With r2SCAN+rVV10, we obtain for BaCaPCl (R3m, no. 160) an electron band mass of 0.50 m_e.